Calculated properties

Task: estimate the HSE06 result for a defect pair of a Ca-for-Ga substitution and a Mn-for-Ga substitution (Ca_Ga–Mn_Ga) in GaN (charge 0, spin 3/2, about Cs symmetry, nucleus: Ga with 4 N at 1.93 to 1.95 Å, 3.23 Å from the atom with the most spin, mean of 2 alike) (remark: the sign means little, as η is near 1).
Answer: quadrupole coupling eQVzz/h of ⁶⁹Ga 4.22 MHz and field-gradient asymmetry η 0.93

Task: estimate the HSE06 result for F on O's site next to Mg on Ga's site in β-Ga2O3 [C2/m] (charge +1, spin 1/2, on the O site with 3 Ga at a mean 1.91 Å and the Ga site with 6 O at a mean 2.00 Å, about C1 symmetry, nucleus: Ga with 6 O at 1.93 to 2.11 Å, 2.11 Å from the atom with the most spin).
Answer: quadrupole coupling eQVzz/h of ⁶⁹Ga 20.3 MHz, field-gradient asymmetry η 0.16, net spin on the atom (in its Voronoi cell) -0.006 electrons, net s spin on the atom (in its PAW sphere) -0.002 electrons, net p spin on the atom (in its PAW sphere) -0.005 electrons and net d spin on the atom (in its PAW sphere) -0.001 electrons